DFT results

Within r²SCAN+rVV10, CuCrZrSe4 (P4122) is found to have a largest site-resolved magnetic moment of 2.89 μB, a magnetization of 0.00 T and an energy change from FM to the most stable non-FM ordering of -2 meV per magnetic atom.
Within DFT-r2SCAN, tetragonal Co2CrFe (P4/mmm, no. 123) is found to have a largest site-resolved magnetic moment of 2.96 μB, a magnetization of 0.47 T and an absolute value of the spin polarization at EF of 91 %.